DFT results

At the transition-state theory on r2SCAN+rVV10 level, the reaction HfCp(NMe2)3 → C11H22HfN3* + H* (by C-H scission; HfCp(NMe2)3 = (cyclopentadienyl)tris(dimethylamido)hafnium) at a full inhibitor layer of (dimethylamino)dimethyl(octyl)silane (bound by SiMe2(nOct)(NMe2) → SiC12H28N* + ½ H2; 1.3 per nm²) on clean (111) surface of copper (at a gas pressure of 10 Pa, in a 1.48 nm² simulation cell) (remark: not checked against measurements; a product has no bond to the surface, and might desorb; the inhibitors move aside, over an unknown barrier; with estimated vibrations) shows a log10 of the back-reaction rate constant in s⁻¹ at 250 °C of 10.5.
According to rev-vdW-DF2//r2SCAN+rVV10, the reaction Ru(EtCp)* + H2 → RuH(EtCp)* + H* (with that H on an atom that held the fragment) on TiN(111), with a full layer of O in the places of the next N, and H on one O in three, carrying the product of O-H* + Ru(EtCp)(NC4H4) → O-Ru(EtCp)* + pyrrole (in-plane cell area 0.93 nm²) (remark: not checked against measurements; the precursor's own reaction is doubtful) has an activation energy from the adsorbed state of 0.67 eV, a saddle-point energy relative to the isolated reactants of 0.56 eV and an E(adsorbed products) − E(separated reactants) of 0.37 eV.
At the r2SCAN+rVV10 level, the reaction HfCp(NMe2)3 → Hf(C5H5)(NMe2)2* + NMe2* (HfCp(NMe2)3 = (cyclopentadienyl)tris(dimethylamido)hafnium) on bare cubic TaN(100), distorted (in-plane cell area 1.54 nm²) (remark: this method missed its lab check on barriers; a structure isn't fully relaxed; includes a rearrangement of the surface; the ideal slab's distortion is peculiar to this cell) shows an activation energy from the adsorbed state of 0.59 eV.
According to transition-state theory on optB88-vdW//r2SCAN+rVV10, the reaction MoOF3* + H2 → MoHF3(OH)* on wurtzite CoO(0001) with 5.7 bridging OH per nm² (a model of cobalt's native oxide), carrying the product of MoOF4 → MoOF3* + F* (at a gas pressure of 10 Pa, in a 1.40 nm² simulation cell) (remark: not checked against measurements; the precursor's own reaction is doubtful; the product can fall back, so it assumes a further step that takes 1 s; this method nearly closes the oxide's gap; with estimated vibrations) has a log10(r<sub>net</sub> / s⁻¹) per site at 150 °C, competing reactions neglected of -21.6, a log10(r<sub>net</sub> / s⁻¹) per site at 250 °C, competing reactions neglected of -19.5, a log10(r<sub>net</sub> / s⁻¹) per site at 350 °C, competing reactions neglected of -18.1 and a log10(r<sub>net</sub> / s⁻¹) per site at 450 °C, competing reactions neglected of -17.1.
At the transition-state theory on r2SCAN+rVV10 level, the reaction Mo(NMe2)4 → Mo(NMe2)3* + NMe2* (Mo(NMe2)4 = tetrakis(dimethylamido)molybdenum) at a full inhibitor layer of aniline (bound by aniline → C6H6N* + ½ H2; 2.7 per nm²) on clean (110) surface of tungsten (at a gas pressure of 10 Pa, in a 1.48 nm² simulation cell) (remark: not checked against measurements; from a constrained structure, not a true saddle; its electronic state is in doubt; with estimated vibrations) shows a log10 of the forward prefactor in s⁻¹ at 250 °C, with the adsorbed state as the initial state of 8.6 and a log10 of the rate constant from the adsorbed state in s⁻¹ at 250 °C of -30.1.
At the RPBE//r2SCAN+rVV10 level, the reaction C6H9* + H2 → BuCCH + H* at a full inhibitor layer of 1-hexyne (bound by BuCCH → C6H9* + ½ H2; 6.3 per nm²) on clean (0001) surface of ruthenium (in-plane cell area 1.57 nm²) (remark: r2SCAN+rVV10 missed its lab check on layers' densities and losses; a higher saddle may lie on the way; a lower path may exist) shows an activation energy from the adsorbed state of 1.70 eV and a saddle-point energy relative to the isolated reactants of 1.74 eV.
At the optB88-vdW//r2SCAN+rVV10 level, MoO2Cl2 adsorbed on a full inhibitor layer of aniline (bound by aniline → aniline*; 1.3 per nm²), less one molecule per cell, on clean (111) surface of iridium (in-plane cell area 1.59 nm²) (remark: not checked against measurements; a better pose may have been missed) shows an adsorption energy of the intact molecule, negative when bound of -2.09 eV.
At the optB88-vdW//r2SCAN+rVV10 level, the reaction O-H* + Mo(PhEt)2 → O-Mo(PhEt)(PhEt·H)* (Mo(PhEt)2 = bis(ethylbenzene)molybdenum) on native oxide of tungsten, modeled as amorphous WO<sub>3</sub> with 4.1 OH per nm² (in-plane cell area 1.46 nm²) (remark: r2SCAN+rVV10 missed its lab check on barriers; a lower path may exist; a spin crossing wasn't calculated; one patch of a glass that a learned potential made; the path was followed in a higher electronic state) shows a saddle-point energy relative to the isolated reactants of -0.90 eV.
At the r2SCAN+rVV10 level, the reaction Cl* + HfCp(NMe2)3 → NMe2* + Hf(C5H5)Cl(NMe2)2 (HfCp(NMe2)3 = (cyclopentadienyl)tris(dimethylamido)hafnium) on α-cristobalite SiO2(101) with 4.9 Cl per nm² (1.63 nm² cell) shows a lower bound for the imaginary normal-mode frequency of the first-order saddle point of 75 1/cm and a ΔE<sub>ZPE</sub> of the transition state with respect to the isolated reactants of 0.07 eV.
According to transition-state theory on r2SCAN+rVV10, MoCl5 adsorbed on amorphous Si<sub>2</sub>N<sub>2</sub>O (1.7 NH<sub>2</sub>/nm², 3.4 OH/nm², 3.4 NH/nm²) (in-plane cell area 1.18 nm²) (remark: not checked against measurements; includes a surface proton's move; one patch of a glass that a learned potential made; the slab has a lower form) has an activation energy of non-dissociative desorption at 250 °C (Arrhenius) of 1.37 eV, a log10 of the prefactor of molecular desorption in s⁻¹ at 250 °C of 18.6, a log10 of the first-order rate constant for molecular desorption in s⁻¹ at 150 °C of 2.3, a log10 of the first-order rate constant for molecular desorption in s⁻¹ at 250 °C of 5.4, a log10 of the first-order rate constant for molecular desorption in s⁻¹ at 350 °C of 7.5 and a log10 of the first-order rate constant for molecular desorption in s⁻¹ at 450 °C of 9.1.
According to optB88-vdW//r2SCAN+rVV10, the reaction O-H* + HfCl4 → O-HfCl3* + HCl at a full inhibitor layer of pyridine (bound by pyridine → C5H4N* + H*; 2.0 per nm²), less one molecule per cell, on amorphous MoO3 with 4.1 OH per nm² (a model of molybdenum's native oxide) (1.46 nm² cell) (remark: not checked against measurements; a structure isn't fully relaxed; one patch of a glass that a learned potential made) has an E(adsorbed products) − E(separated reactants) of -1.57 eV.
At the r2SCAN+rVV10 level, the reaction Ru(EtCp)2 → C14H17Ru* + H* (by C-H scission; Ru(EtCp)2 = bis(ethylcyclopentadienyl)ruthenium) at a full inhibitor layer of butylphosphonic acid (bound by BuPO3H2 → PC4H10O3* + ½ H2; 5.4 per nm²) on bare Co(0001) (1.47 nm² cell) (remark: not checked against measurements; a structure isn't fully relaxed; a surface atom is drawn up, over an unknown barrier; from a constrained structure, not a true saddle; the inhibitors move aside, over an unknown barrier) shows a saddle-point energy relative to the isolated reactants of 4.51 eV, an activation energy from the adsorbed state of 4.99 eV and a ΔE<sub>TS</sub>, inhibited minus uninhibited surface, each at its best site of 5.12 eV.